Computed values

CaFeRhAs2 [I-4m2, #119] was studied in r2SCAN, where its average Bader charge of Ca equals 1.44 e, its average Bader charge of Fe equals 0.45 e, its average Bader charge of Rh equals -0.55 e and its average Bader charge of As equals -0.67 e.

Within r2SCAN, BaSrCaAu2 [C2/m, #12] is found to have an average Bader charge of Ba of 1.09 e, an average Bader charge of Sr of 1.16 e, an average Bader charge of Ca of 1.31 e and an average Bader charge of Au of -1.78 e.